| Compound | Symmetry | Case | Method | Remark | Result |
|---|---|---|---|---|---|
| BaSb | P-62m | - | r2SCAN+rVV10 shifted to the HSE06 gap | - | direct absorption at 589 nm 12 per μm |
| Er-Au compound ErAu4 | I4/m | - | r2SCAN | - | field gradient Vzz (Au) -8.13 ×10²¹ V/m²; field gradient's asymmetry (Au) 0.64; quadrupole coupling size (Au) 108 MHz; highest NQR line (Au) 57.4 MHz |
| SrFeN2 (strontium iron nitride) | P21/c | - | r2SCAN | - | plasma frequency 1.02 eV; rms Fermi velocity 1.60 ×10⁵ m/s; resistivity times mean free path 81.6 ×10⁻¹⁶ Ω m²; lowest plasma frequency 0.31 eV; highest plasma frequency 1.27 eV; resistivity times mean free path along best axis 56.4 ×10⁻¹⁶ Ω m² |
| Li8Nb2O9 (lithium niobium oxide) | P-1 | F_O center, atomic position 2i: 0.02, 0.36, 0.86 | r2SCAN with HSE06 band edges | further charges may be stable | classical barrier to nonradiative capture (hole capture at charge 0) 2.04 eV |
| La5InSn2 | I4/mcm | - | r2SCAN | - | field gradient Vzz (Sn) -7.50 ×10²¹ V/m²; field gradient's asymmetry (Sn) 0.85 |
| Ca-La-Pt-Au compound CaLaPtAu | Amm2 | - | r2SCAN | - | quadrupole coupling size (Au) 113 MHz; highest NQR line (Au) 59.5 MHz |
| Bi2O2(SeO4) | Ccce | Va_Bi center | HSE06 | further charges may be stable | transition level above valence band (+2/+1) 0.53 eV |
| Co4AgGa5 | P4/mmm | - | r2SCAN | - | Curie Weiss temperature -59 K |
| Ba4Bi3SbO12 | C2/m | - | r2SCAN + SOC | The undoped crystal's own electrons and holes change the coefficient by 10 μV/K or more up to 10¹⁸ per cm³ at 900 K, and the second set's often at heavier doping and lower temperature too. Those values hang on the gap, and on giving electrons and holes the same relaxation time. r2SCAN usually makes a gap too narrow. HSE06 gives these bands a gap of 1.33 eV | undoped Seebeck coefficient (best conducting, 900 K) 16 μV/K |
| CrRhSe4 (chromium rhodium selenide) | C2/m | - | r2SCAN + SOC | - | magnetic anisotropy constant 0.13 MJ/m³; magnetic anisotropy energy 0.097 meV per magnetic atom |
| Sc6TeO12 | R-3 | O_i center, in the growth regime where the defect forms most readily | r2SCAN with HSE06 band edges | - | formation energy with Fermi level at valence band top (charge +2) 0.98 eV |
| Co-Ni-Ir compound Co2Ni6Ir | C2/m | - | r2SCAN | - | field gradient Vzz (Ir) 4.31 ×10²¹ V/m²; field gradient's asymmetry (Ir) 0.69 |
| B6P | R-3m | P vacancy | DD-RSH-CAM | - | transition level above valence band (-2/-3) 3.36 eV; transition level below conduction band (-2/-3) 0.00 eV |
| D024 HfPd3 | P63/mmc | - | r2SCAN + SOC | The undoped crystal's own electrons and holes change the coefficient by 10 μV/K or more up to 10²¹ per cm³ at 300 K, up to 10²¹ at 600 K and up to 10²¹ at 900 K, and the second set's often at heavier doping and lower temperature too. Those values hang on the overlap, and on giving electrons and holes the same relaxation time. HSE06 gives these bands no gap | undoped Seebeck coefficient (900 K) 8 μV/K |
| Mn2CoSb (manganese cobalt antimonide) | Imm2 | - | r2SCAN + SOC | - | orbital moments (spins along b, Sb) 0.003 μB; orbital moments (spins along a, Sb) 0.003 μB |
| KMnH2Cl8 | P-1 | - | r2SCAN+U+rVV10 | - | net magnetic moment 0.17 μB/atom |
| sinoite (disilicon dinitride oxide) | - | - | r2SCAN | signs depend on the cell's orientation | electrons' part of the Pockels coefficient (r33) 0.23 pm/V |
| Ir3Te2Se6 | R-3 | 193Ir Mössbauer spectrum | r2SCAN | - | quadrupole splitting (Ir) -0.99 mm/s; field gradient Vzz (Ir) -5.84 ×10²¹ V/m²; field gradient's asymmetry (Ir) 0.78 |
| Cd0.5Zn0.5SnAs2 | I-42d | substitutionally disordered alloy | HSE06 | - | calculated band gap with spin-orbit coupling 0.41 eV; calculated gap bowing 0.10 eV |
| Ca-Ir-In compound CaIrIn5 | P4/mmm | - | r2SCAN | - | field gradient Vzz (Ir) 2.24 ×10²¹ V/m²; field gradient's asymmetry (Ir) 0.00; quadrupole coupling size (Ir) 44.3 MHz; highest NQR line (Ir) 22.1 MHz |
| FeCo3 | I4/mmm | - | r2SCAN + SOC | - | orbital moments (spins along c, Fe) 0.058 μB; orbital moments (spins along a, Fe) 0.054 μB |
| thallium pentaphosphide | Pmc21 | - | r2SCAN + SOC | The undoped crystal's own electrons and holes change the coefficient by 10 μV/K or more up to 10¹⁸ per cm³ at 900 K, and the second set's often at heavier doping and lower temperature too. Those values hang on the gap, and on giving electrons and holes the same relaxation time. r2SCAN usually makes a gap too narrow. HSE06 gives these bands a gap of 1.67 eV | undoped Seebeck coefficient (600 K) -370 μV/K |
| Sm2CF2 | P-3m1 | - | r2SCAN | - | formation energy -2.62 eV/atom |
| KYHg2F8 (potassium yttrium mercury fluoride) | Pmmm | - | r2SCAN | - | field gradient Vzz (Hg) 4.47 ×10²¹ V/m²; field gradient's asymmetry (Hg) 0.89; quadrupole coupling size (Hg) 41.8 MHz; highest NQR line (Hg) 23.5 MHz |
| Re-Os compound ReOs3 | P63/mmc | - | r2SCAN | - | quadrupole coupling size (Os) 174 MHz; highest NQR line (Os) 88.7 MHz |
| Sr2MgReO6 (strontium magnesium rhenium oxide) | C2/m | - | r2SCAN | - | spin wave stiffness 652 meV Å²; exchange stiffness 2.1 pJ/m |
| Ba2InAlTe5 | Cmc21 | - | r2SCAN+rVV10 | - | rms displacement along one axis at 298 K (Ba) 0.122 Å; rms displacement along one axis at 298 K (In) 0.132 Å; rms displacement along one axis at 298 K (Al) 0.118 Å; rms displacement along one axis at 298 K (Te) 0.123 Å |
| Ba-Ni-Ir-In compound Ba2NiIrIn4 | Amm2 | - | r2SCAN | - | quadrupole coupling size (Ir) 406 MHz; highest NQR line (Ir) 203 MHz |
| V-Mn-Fe-Ga compound VMnFeGa | F-43m | - | r2SCAN | - | universal anisotropy index 27 |
| InAl3Sb4 (indium aluminum antimonide) | P-43m | Ce_In center | r2SCAN+rVV10 with HSE06 band edges | - | transition level above valence band (0/-1) 1.31 eV; transition level below conduction band (0/-1) 0.19 eV |
| CrSeS | P-3m1 | - | r2SCAN + SOC | - | orbital moments (spins along [0.50 1 0.08], Cr) 0.002 μB; orbital moments (spins along [0.50 1 0.08], Se) 0.004 μB; orbital moments (spins along [0.50 1 0.08], S) 0.002 μB; orbital moments (spins along a, Cr) 0.002 μB; orbital moments (spins along a, S) 0.001 μB |
| CsCuHgSe2 (cesium copper mercury selenide) | Cmme | - | r2SCAN+rVV10 | - | field gradient Vzz (Hg) 3.00 ×10²¹ V/m²; field gradient's asymmetry (Hg) 0.77; quadrupole coupling size (Hg) 28.1 MHz; highest NQR line (Hg) 15.4 MHz |